Calculated properties

DFT (r2SCAN) gives Fe2GaLa (P6_3/mmc, No. 194) (ISPIN = 1) an atomic volume of 18.6 Å³ per atom.